DFT results

Q: What does PBE0 give for trigonal Ca6 F36 Ti1 Zr5 in No. 164?
A: The cell volume per atom is 19.2 Å³/atom.

Q: What does r²SCAN give for tetragonal Bi2 F5 K3 O2 in No. 139?
A: The cell volume per atom is 16.8 Å³/atom.

Q: What does GGA-PBEsol give for hexagonal Al2 La1 in No. 191?
A: The cell volume per atom is 23.5 Å³/atom.

Task: estimate the r2SCAN+rVV10 result for trigonal As2 I9 Rb3 in No. 164.
Answer: cell volume per atom 40.4 Å³/atom